Computed values

When Mg2CdZnSe4 [Cm] is calculated with r²SCAN+D3(BJ)-ATM (remark: doubtful: it includes the strain energy of another functional's geometry), the ΔE_f is -1.11 eV/atom.
When PtNiCuAl3 [P3m1] is calculated with r²SCAN, the volume per atom is 13.0 Å³ per atom.
When MgCdZnSe2S [C2] is calculated with r²SCAN-L, the theoretical bandgap energy is 1.86 eV.
We ran TM on W2Co3Al [Cmmm] and found that its electronic DOS in a window of about ±0.2 eV centered on the Fermi energy is 0.698 states/eV per atom.